{"compound": "Sr2La4Sn3O2", "space_group": "I4/mmm", "method": "r2SCAN", "second-order elastic constant C11 [GPa]": 96.4, "second-order elastic constant C12 [GPa]": 46.1, "second-order elastic constant C13 [GPa]": 26.3, "second-order elastic constant C33 [GPa]": 90.5, "second-order elastic constant C44 [GPa]": 22.8, "second-order elastic constant C66 [GPa]": 41.7}